Q: What does a mean-field microkinetic model on RPBE//rev-vdW-DF2 (worse than guessing on published processes) give for thermal ALD of TiAl on Al-terminated γ-TiAl(110) from Ti(N(CH3)2)3Cp, then AlI3, then H2 (doses: 10 Pa for 2 s then 100 Pa for 10 s then 100 Pa for 10 s, with 5 s purges) (remark: this model missed its lab check; the model has no sink for the precursor's carbon, so any that stays limits growth; saturation is unsure, as dense layers rebuild the surface; etching; that may be false, as this functional puts deposition too far uphill; the amount may depend on the film's assumed reach)?
A: The net Al growth per cycle (300 °C) is -7.5 atoms/nm², the net Ti growth per cycle (300 °C) is -7.5 atoms/nm², the net Al growth per cycle (400 °C) is -7.5 atoms/nm² and the net Ti growth per cycle (400 °C) is -7.5 atoms/nm².

Q: What does a mean-field microkinetic model on optB88-vdW//rev-vdW-DF2 (worse than guessing on published processes) give for thermal ALD of RuAl on Al-terminated RuAl(100) from Ru(dmbd)(CO)3, then AlH3(N(CH3)3) (doses: 10 Pa for 2 s then 100 Pa for 10 s, with 5 s purges, dmbd: 2,3-dimethylbutadiene) (remark: this model missed its lab check; growth from the precursor alone may be false; the model has no sink for the precursor's carbon, so any that stays limits growth; some by-products' volatility is assumed; unlimited, CVD-like growth from an endless supply of gas, off the film's composition, with solid Al2O3 favoured; the co-reactant alone keeps depositing its own metal)?
A: The net Al growth per cycle (400 °C) is 66000 atoms/nm² and the net Ru growth per cycle (400 °C) is 0.20 atoms/nm².

Q: What does a mean-field microkinetic model on optB88-vdW//rev-vdW-DF2 (worse than guessing on published processes) give for thermal ALD of CuAl2 on Al-terminated θ-CuAl2(001) from [CuI]3, then AlH(CH3)2 (doses: 10 Pa for 2 s then 100 Pa for 10 s, with 5 s purges) (remark: this model missed its lab check; growth from the precursor alone may be false; saturation is unsure, as dense layers rebuild the surface; unlimited, CVD-like growth from an endless supply of gas, off the film's composition, with solid C favoured; the amount may depend on the film's assumed reach; the co-reactant alone keeps depositing its own metal)?
A: The net Al growth per cycle (200 °C) is 5400 atoms/nm² and the net Cu growth per cycle (200 °C) is 90 atoms/nm².

Q: What does a mean-field microkinetic model on r2SCAN+rVV10//rev-vdW-DF2 (worse than guessing on published processes) give for Al3Sc growth by thermal ALD (ScI3 → Al(CH3CH(CH2)CH3)3) on Al3Sc(111) with Al/Sc termination (doses: 10 Pa for 2 s then 100 Pa for 10 s, with 5 s purges) (remark: this model missed its lab check; no growth of Al3Sc; that may be false, as this functional puts deposition too far uphill)?
A: The net Al growth per cycle (100 °C) is 0.00 atoms/nm² and the net Sc growth per cycle (100 °C) is 0.00 atoms/nm².

Task: estimate the a mean-field microkinetic model on rev-vdW-DF2 (worse than guessing on published processes) result for thermal ALD of Al3Ti on Al-terminated Al3Ti(110) from Ti(CH3CH(CH3)O)4, then Al(CH3)3, then H2 (doses: 10 Pa for 2 s then 100 Pa for 10 s then 100 Pa for 10 s, with 5 s purges) (remark: this model missed its lab check; the model has no sink for the precursor's carbon, so any that stays limits growth; saturation is unsure, as dense layers rebuild the surface; the cycles deposit an excess of the co-reactant's metal, with solid C favoured).
Answer: net Al growth per cycle (400 °C) 3.9 atoms/nm² and net Ti growth per cycle (400 °C) 0.00 atoms/nm²

Task: estimate the a mean-field microkinetic model on rev-vdW-DF2 (worse than guessing on published processes) result for thermal ALD of NiAl on Al/Ni-terminated NiAl(110) from Ni(EtCp)2, then AlH3(N(CH3)3) (doses: 10 Pa for 2 s then 100 Pa for 10 s, with 5 s purges) (remark: this model missed its lab check; growth from the precursor alone may be false; the model has no sink for the precursor's carbon, so any that stays limits growth; the cycles deposit an excess of the co-reactant's metal, off the film's composition, with solid C favoured; the amount may depend on the film's assumed reach; the co-reactant alone keeps depositing its own metal).
Answer: net Al growth per cycle (300 °C) 1.2e+07 atoms/nm² and net Ni growth per cycle (300 °C) 5.3 atoms/nm²

Task: estimate the a mean-field microkinetic model on RPBE//rev-vdW-DF2 (worse than guessing on published processes) result for thermal ALD of Al3Ta on Al-terminated Al3Ta(110) from TaF5, then AlCl3, then H2 (doses: 10 Pa for 2 s then 100 Pa for 10 s then 100 Pa for 10 s, with 5 s purges) (remark: this model missed its lab check; saturation is unsure, as dense layers rebuild the surface; no growth of Al3Ta; that may be false, as this functional puts deposition too far uphill).
Answer: net Al growth per cycle (200 °C) 0.00 atoms/nm², net Ta growth per cycle (200 °C) 0.00 atoms/nm², net Al growth per cycle (300 °C) 0.00 atoms/nm², net Ta growth per cycle (300 °C) 0.00 atoms/nm², net Al growth per cycle (400 °C) -0.27 atoms/nm² and net Ta growth per cycle (400 °C) -0.089 atoms/nm²

Q: What does a mean-field microkinetic model on r2SCAN+rVV10//rev-vdW-DF2 (worse than guessing on published processes) give for thermal ALD of IrAl on Al/Ir-terminated IrAl(110) from IrF6, then Al(N(CH3)2)3, then H2 (doses: 10 Pa for 2 s then 100 Pa for 10 s then 100 Pa for 10 s, with 5 s purges) (remark: this model missed its lab check; saturation is unsure, as dense layers rebuild the surface; self-limited growth, off the film's composition, with solid AlF3 favoured; not yet steady)?
A: The net Al growth per cycle (200 °C) is 0.00 atoms/nm² and the net Ir growth per cycle (200 °C) is 0.95 atoms/nm².

Q: What does a mean-field microkinetic model on RPBE//rev-vdW-DF2 (worse than guessing on published processes) give for ABC-type thermal RhAl ALD on Al/Rh-terminated RhAl(110) (A = Rh(CH2CHCH2)(CO)2, B = Al(N(CH3)2)3, C = H2) (doses: 10 Pa for 2 s then 100 Pa for 10 s then 100 Pa for 10 s, with 5 s purges) (remark: this model missed its lab check; the model has no sink for the precursor's carbon, so any that stays limits growth; no growth of RhAl, with solid C favoured; that may be false, as this functional puts deposition too far uphill; not yet steady)?
A: The net Al growth per cycle (100 °C) is 0.00 atoms/nm² and the net Rh growth per cycle (100 °C) is 0.088 atoms/nm².

Q: What does a mean-field microkinetic model on rev-vdW-DF2 (worse than guessing on published processes) give for thermal AB-cycle ALD of CoAl (A = Co2(CO)8, B = Al(CH3)3) on Al/Co-terminated CoAl(110) (doses: 10 Pa for 2 s then 100 Pa for 10 s, with 5 s purges) (remark: this model missed its lab check; growth from the precursor alone may be false; the model has no sink for the precursor's carbon, so any that stays limits growth; unlimited, CVD-like growth from an endless supply of gas, off the film's composition, with solid C favoured)?
A: The net Al growth per cycle (200 °C) is 0.00 atoms/nm² and the net Co growth per cycle (200 °C) is 0.77 atoms/nm².